{"formula": "CoSc₃BC₃", "sg": "Cm", "case": "uniaxial strain ε = -1.5% along [100]", "xc": "LDA", "volume [Å³ per atom]": 11}